DFT results

Ti5Mn4Co in P4/mmm by r²SCAN (remark: doubtful) => average volume per atom 13.4 Å^3/atom
Sr2ZnO3 in C2/c, (001) surface, 17.7 Å film by HSE12s => ionization potential (IP) 5.60 eV
BaAg4Sb2 in P42/mnm, (001) surface, 11.2 Å film by r²SCAN => vacuum work function 4.02 eV
CaPdBN in P4/nmm, substitutional barium on the calcium site, sublattice concentration 1/16 by HSE06 => computed largest gap near E_F 0.302 eV, computed energy gap between occupied and unoccupied states 0.302 eV
Ca2PN3(001) in Cmce, 11.2-Å-thick slab by LDA (remark: doubtful: it includes the strain energy of another functional's geometry) => E_surf 1.37 J/m²
SrPd4Si4, (100) film, about 8 Å thick (on the ordered crystal's own axes) by optB86b-vdW => electronic density of states near the Fermi level (within about 0.2 eV) 0.293 states/eV per atom
Cd6S4TeSe in C2 by PET-OMAD-S+D3(BJ) (machine-learned potential) (remark: doubtful: the cell and its end members may not have kept one structure) => ΔH_mix relative to Cd3S2Se (C2/c) and Cd3S2Te (C2/c) 2.089 meV atom⁻¹
Rh3Pt7, (100) film, about 14 Å thick ({110} on the underlying cubic axes), with Pd for the outermost Pt by HSE06 => vacuum work function 4.67 eV
Na3AuIn2 in Fd-3m, neutral Au vacancy, 24-atom cell by r²SCAN => mean outward relaxation of the nearest neighbours around the defect -0.033 angstrom, maximum host-atom displacement 0.052 angstrom
Co4Sb4Te3S in P1 by PBEsol+DMFT => maximum long-time d-shell magnetic moment in the paramagnetic phase 0.127 μ_B, largest unscreened (instantaneous) d-shell local moment 1.345 μ_B, m*/m_band 1.257
scandium copper indium oxide ScCu2InO4 in R-3m, neutral copper on the indium site, 32 atoms per supercell by LAK => largest single-site spin moment (m_max) 0.843 μ_B
chromium nitride Cr4N in Fdd2, (010)-oriented surface, 6.9-Å-thick slab by HSE06 (remark: doubtful: it includes the strain energy of another functional's geometry) => E_surf 2.76 J/m²
Ac4Cu2Ag2O4SeS3 in Fmm2 by TASK => orientationally averaged effective hole mass (harmonic average) 0.865 m_e
intermetallic La4AgZn2Al(10-10) in R-3m, 4.6-Å-thick slab by r²SCAN => electronic density of states near the Fermi level (within about 0.2 eV) 1.147 states/eV per atom
Ba2ZnO3 in C2/c, Pt substituting for Zn, 1 in 4 by OFR2 => computed largest gap near E_F 1.632 eV, computed energy gap between occupied and unoccupied states 1.632 eV
intermetallic La3IrNi2Zn3, (10-10) thin film, approximately 12 Å thick, indexed in the ordered unit cell, with Sm on the outermost La sites by PBEsol => vacuum work function 2.64 eV